Simulation summary

Crystal, Case, Theory, Remark, ¹⁷O quadrupole coupling constant (C_Q) [MHz]
a-InGaZnO4 model prepared by cooling at 3 K/ps, "O atom (bonded to 2 In and 1 Ga at 1.86 to 2.08 Å), defect-free, quenched sample 7", r2SCAN with semicore states, such values missed their lab check; a learned potential made the glass, 4.73